According to r²SCAN, Ca2Cu3O4Cl2 in I4/mmm has a formation energy ΔE<sub>cp</sub> relative to the most competing phases of 39 meV/atom.

According to r2SCAN+U, Li<sub>2</sub>CrO<sub>3</sub> in C2/c, #15 has an atomic volume of 9.9 Å3/atom.

At the r²SCAN level, Pb<sub>5</sub>CuF<sub>12</sub> in C2/m, #12 shows an atomic volume of 16.6 Å3/atom.

According to r²SCAN, Sr<sub>2</sub>ZnOsO<sub>6</sub> in I4/m, #87 has an atomic volume of 12.3 Å3/atom.